Computed values

formula	space group	case	functional	remark	result
initially unpassivated gold (111) surface with oxygen adsorbed to an areal density of 27.5 atoms/nm²	-	reaction 1/2 O2(g) → O(surface), 0.87 nm² slab cell	RPBE//r2SCAN+rVV10	r2SCAN+rVV10 missed its lab check; a rebuilt layer, which a real surface needn't reach	mean reaction energy (from zero up to this coverage) 0.26 eV; mean reaction energy (from 20.6 per nm² up to this coverage) 0.30 eV
o-HfO2	#29	Ti_Hf, q = -1, S = 1/2, approximately C1 symmetry	HSE06	the electron may be partly the host's own	net spin on all the Hf atoms 0.02 electrons; net spin on all the O atoms 0.07 electrons; net spin on all the Ti atoms 0.91 electrons
unsaturated bond on a Ga atom bonded to three N atoms, close to the interface of SiO2 on the polar faces of Al0.25Ga0.75N	-	0.6 Å into the Al0.25Ga0.75N from interface 1, the metal face, (0001), of Al0.25Ga0.75N against SiO2, total charge 0, reaction: among the atoms of Ga• + H2O, a step that breaks Ga-O and O-H and forms Al-O, Ga-H, Ga-O and Ga-O	r2SCAN	one path at one site in one model; a more direct path may be much lower; may include a change elsewhere in the stack; not checked against measurements	energy of the transition state relative to the neutral dangling bond alone and H2O in the gas 0.09 eV
gas-phase ligand-exchange reaction SiHCl3 + In(CH3)3 → SiCl3CH3 + InH(CH3)2	-	-	r2SCAN-D4//ωB97X-D3(BJ)	not checked against measurements	activation enthalpy at 298 K (from separated reactants, singlet path) 80.0 kJ/mol
tantalum-doped cubic SrTiO3 (space group Pm-3m), 12.5% Ti-site substitution, 2.1×10²¹ cm⁻³	-	periodically doped with neutral impurities, r2SCAN cell parameters from before doping, excluding SOC	r2SCAN	not checked against measurements; forms that distort the whole host were lower	mean energy of the Ta d level in the conduction band (above the valence band edge) 5.38 eV; bottom of the Ta d level in the conduction band (above the valence band edge) 5.00 eV; top of the Ta d level in the conduction band (above the valence band edge) 5.76 eV; filling of the Ta d level in the conduction band 0.0 %; share on Ta of the Ta d level in the conduction band 57 %
CH2OH adsorbed on Ru(10-15) precovered with 1.8 (Cp) per nm²	-	1.69 nm² cell	rev-vdW-DF2	-	net Bader charge on the adsorbate -0.29 e; work function change on adsorption 0.04 eV; highest harmonic wavenumber of the adsorbate 3362 cm-1
aniline adsorbed on AlN(0001), with OH on three in four of the top Al atoms and H2O on the rest	-	intact molecule, surface coverage 1.00 nm^-2	RPBE-D3//r2SCAN+rVV10	not checked against measurements; the slab has an unscreened polarization field; the surface is metastable, as it has a lower form	adsorption energy (negative if bound) -0.62 eV
ordered Hf0.5Zr0.5O2	#7	Ta_Hf, polar orthorhombic phase, Hf and Zr in alternate (001) planes, charge 0, spin 1/2, about C1 symmetry, nucleus: Zr with 7 O at 2.04 to 2.26 Å, 3.92 Å from the atom with the most spin	DD-PBE0 on HSE06 geometries	hardly checked against measurements for such a metal; the isotropic part lacks core polarization	axial ⁹¹Zr hyperfine coupling b (A∥ = a + 2b) -0.77 MHz